Calculated properties

crystal	case	theory	remark	result
AlH<sub>3</sub>Br* + TiBr<sub>3</sub>* ⟶ TiHBr<sub>3</sub>* + AlH<sub>2</sub>Br* step at the Al-terminated γ-TiAl (110) slab	-	r2SCAN+rVV10//rev-vdW-DF2	this method puts whole depositions too far uphill; a bond is so stretched that an adsorbate may be little more than its pieces; the energy of spin polarization is rev-vdW-DF2's; the slab's lower magnetic state isn't used	energy change of the surface reaction, each species adsorbed on its own -0.28 eV
2×1 reconstruction of the clean Si(001) surface	reaction AsH2C(CH3)3(g) → AsHC(CH3)3* + H* (dissociative adsorption) at neighbouring atoms of two dimers in one row (bare Si and bare Si), 2.36 nm² supercell	r2SCAN+rVV10	not checked against measurements; the path was followed in a higher electronic state	energy change on going from the separated reactants to the product -2.48 eV
hydroxyl-covered (0001) face of alpha-Al<sub>2</sub>O<sub>3</sub> bearing 15.3 bridged OH groups per square nanometre	C atom (in C8H8O2Ru; bonded to 2 H and 2 C; one of 2 alike) of the adsorbed product of the step Ru(chd)(CO)3 → Ru(chd)(CO)2* + CO (chd = 1,3-cyclohexadiene), 0.73 nm⁻² coverage	r2SCAN ΔSCF on r2SCAN+rVV10 geometries	its lab check passed, but had no case like this; the product may have lower forms	C 1s XPS peak position on a binding-energy scale zeroed at the adsorbate-free surface's vacuum level and calibrated with one measured line 289.23 eV
SiH<sub>2</sub>I adsorbed on the Co/Si termination of CoSi<sub>2</sub>(110)	-	rev-vdW-DF2	this method missed its lab check	E<sub>form</sub> (ref. SiH<sub>4</sub>(g), HI(g), H<sub>2</sub>(g)) -1.95 eV